Computed values

β-Si3N4 (P63/m), Mn on Si's site, charge -2, spin 5/2, about Cs symmetry, nucleus: Si with 4 N at 1.64 to 1.75 Å, 3.1 Å from the atom with the most spin by DD-PBE0 on HSE06 geometries (remark: the isotropic part lacks core polarization) → isotropic part of the ²⁹Si hyperfine tensor -2.60 MHz, A$_{dip}$(²⁹Si) (A∥ = A$_{iso}$ + 2A_dip) -0.45 MHz
diamond cubic Si (#227), complex formed by substitutional tin and substitutional zinc, charge -1, spin 1/2, about C3v symmetry, nucleus: Si with 4 Si at 2.35 to 2.36 Å, 5.99 Å from the atom with the most spin, mean of 3 alike by hybrid DFT (HSE06) (remark: the isotropic part lacks core polarization) → isotropic part of the ²⁹Si hyperfine tensor -8.40 MHz, A$_{dip}$(²⁹Si) (A∥ = A$_{iso}$ + 2A_dip) -1.73 MHz